Simulation summary

antipolar orthorhombic (Pbca) ZrO2 with uncompensated vacancies on 3.12% of the O sites (clamped to the polar phase's (111) plane at -2% biaxial strain, in its own lowest orientation, Zr32O62 cell) was studied in r2SCAN+rVV10, where its effective coordination number of Zr equals 6.6, its mean bond length of Zr equals 2.133 Å, its effective coordination number of O equals 3.4 and its mean bond length of O equals 2.131 Å.